Simulation summary

a-GaZnO (Ga:Zn = 2:1), Ga atom (bonded to 4 O; 3.79 Å from the defect) at interstitial H (charge +1; as a hydroxyl; nearest metals Ga at 2.3 Å, Ga at 2.6 Å, Ga at 2.7 Å, Ga at 3.1 Å and Ga at 3.3 Å) / DFT (r2SCAN) (remark: such values missed their lab check; a learned potential made the glass; includes a lasting rearrangement of the glass) / quadrupole coupling C_Q of ⁷¹Ga -15.6 MHz / field-gradient asymmetry η 0.57
Ge(111) whose top-layer Ge atoms each carry one Br, etch step Cl2(g) → Cl (on a further Br) + Cl (on a further Ge), with the surface's Ge-Br parted, which frees BrCl (the first reaction of Cl2 near the Ge-Ge back bond of (*Ge)3GeBr), 1.25 nm² cell / transition-state theory on r²SCAN+rVV10 (remark: this method missed its lab check on barriers; another bond may react more easily) / log10 of the rate of crossing the barrier in s⁻¹ (from the gas at 1 Torr, per free site, 25 °C) -31.9 / log10 of the rate of crossing the barrier in s⁻¹ (from the gas at 1 Torr, per free site, 250 °C) -17.0 / log10 of the rate of crossing the barrier in s⁻¹ (from the gas at 1 Torr, per free site, 600 °C) -8.9 / log10 of the rate constant of crossing the barrier in s⁻¹ (from the adsorbed state, 25 °C) -25.2 / log10 of the rate constant of crossing the barrier in s⁻¹ (from the adsorbed state, 250 °C) -9.2
amorphous multicomponent oxide with In, Ga and Zn cations in a mole ratio of 1:1:4, Zn atom (bonded to 4 O; to 5 O without the defect; 2.74 Å from the defect) at an O vacancy holding one H (charge +1; as H on metal; the missing O was bonded to 2 Ga and 2 Zn; nearest metals Ga at 1.8 Å, Ga at 1.9 Å, Zn at 2.5 Å, Zn at 2.7 Å and Zn at 3.3 Å) / LAK on r²SCAN geometries (remark: such values missed their lab check; a learned potential made the glass; includes a lasting rearrangement of the glass) / quadrupole coupling C_Q of ⁶⁷Zn 21.3 MHz
α-cristobalite SiO2(101) surface with 4.9 single silanol groups per nm², Ga atom (bonded to 3 Br, and to O of the surface) of intact adsorbed GaBr3, coverage 0.61 per nm² / PBEsol ΔSCF on r²SCAN+rVV10 geometries (remark: not checked against measurements) / core-level Ga 2p3/2 binding-energy shift (relative to Ga bonded to 3 Br in gaseous GaBr3) -1.37 eV
one P atom on defective freestanding ML 1H-WS2 (single S vacancy in the top plane), at the transition state for passing through / HSE06-D3(BJ) on r²SCAN+rVV10 geometries (remark: bonds of the sheet break open; new bonds form within the sheet; a lower path may be missing) / net spin moment 1 μB / calculated gap between the filled and empty levels at Γ (in a periodic sheet of 80 atoms) 0.84 eV
the gas-phase dissociation Y(NCO)3⁻ → Y(NCO)2 + NCO⁻ / ωB97M-V//ωB97X-D3(BJ) (remark: not checked against measurements) / dissociation energy at 0 K 3.42 eV
CH3CH2CH2* → CH3CHCH2* + H*, Al/Cu-terminated θ-CuAl2(101) / harmonic transition-state theory on rev-vdW-DF2 (remark: this method missed its lab check on barriers) / log10 of the forward rate constant in s⁻¹ (200 °C) 1.1 / log10 of the forward rate constant in s⁻¹ (300 °C) 3.1 / log10 of the forward rate constant in s⁻¹ (400 °C) 4.5 / log10 of the backward rate constant in s⁻¹ (300 °C, per site at unit coverages) 8.5
hexagonal La2O3 in P-3m1, Al on La's site, charge -1, Cs but nearly C3v symmetry, local vibrational mode: the highest of 4 / PBEsol at r²SCAN's lattice (remark: its lab check passed, but had no case like this) / harmonic wavenumber 658 cm-1